{"formula": "monoclinic BiNi₂SbAs₂", "sg": "P2₁", "xc": "PET-OMat-S (machine-learned potential)", "G_Hill [GPa]": 37.14, "VRH-averaged elastic modulus E [GPa]": 98.26, "Poisson's ratio (Voigt–Reuss–Hill average)": 0.323, "longitudinal sound velocity v_l (polycrystalline) [km s⁻¹]": 4.041, "transverse acoustic velocity v_T in polycrystalline form [km s⁻¹]": 2.067, "Debye temperature from elastic wave velocities [K]": 258.2}
{"formula": "orthorhombic Ta₃HfO₈ (tantalum hafnium oxide)", "sg": "Cmmm", "xc": "r2SCAN meta-GGA", "mass density [g/cm^3]": 11.34, "average nearest-neighbor distance [Å]": 2.149}
{"formula": "rhombohedral InAl₆P₇ (indium aluminum phosphide)", "sg": "R3m", "xc": "r²SCAN+D3(BJ)", "computed bandgap energy [eV]": 1.34}
{"formula": "Hg2PbSiAs4", "sg": "I-42m", "xc": "PET-OMat-S (machine-learned potential)", "atomic volume [Å³/atom]": 28.2}
{"formula": "hexagonal Ti-Sn compound Ti₂Sn", "sg": "P6₃/mmc", "case": "(101̄0)-plane biaxial strain: +1.2%", "xc": "r2SCAN meta-GGA", "density of states N(E) averaged over approximately E_F ± 0.2 eV [states/eV per atom]": 0.503, "E(ε) − E(0) [meV atom⁻¹]": 3.825, "average in-plane stress (tensile positive) [GPa]": 2.713}
{"formula": "YAgSSe", "sg": "P21", "case": "at 4 GPa", "xc": "LAK", "electron band mass [mₑ]": 0.66}
{"formula": "NiBi2O6", "sg": "P42/mnm", "case": "spins alternating (001) planes", "xc": "BEEF-vdW", "remark": "doubtful: it includes the strain energy of another functional's geometry", "E − E(FM start) [meV per Ni atom]": 18.58}
{"formula": "monoclinic NbPdTe₄ (niobium palladium telluride)", "sg": "Cm", "xc": "r²SCAN+rVV10", "density of states N(E) averaged over approximately E_F ± 0.2 eV [states/eV per atom]": 0.551}
{"formula": "TiFe6Ge4Si2", "sg": "P6/mmm", "case": "+1.5% uniaxial strain along [1-100]", "xc": "HSEsol", "remark": "doubtful: the run may have ended in a false, metastable or unconverged electronic or spin state", "density of states N(E) averaged over approximately E_F ± 0.4 eV [states/eV per atom]": 0.326, "highest spin magnetic moment among all atomic sites [μ_B]": 2.655}
{"formula": "orthorhombic C₂H₂N₂O", "sg": "Pnma", "case": "pressure: 3 GPa", "xc": "HSE06+D3", "computed E_g (direct) [eV]": 5.270}
{"formula": "La3Y3P2As4", "sg": "C2", "xc": "HSE06 hybrid DFT", "computed bandgap energy [eV]": 0.00}
{"formula": "monoclinic Ce₂Ru₂Al₂C (cerium ruthenium aluminum carbide)", "sg": "C2/m", "xc": "r2SCAN meta-GGA", "net magnetic moment μ [Bohr magnetons per atom]": 0.24}